DFT (LDA) run on TlF (space group Cmcm, orthorhombic) (remark: doubtful: it includes the strain energy of another functional's geometry) finished: energy relative to the Pbcm phase = 17.71 meV/atom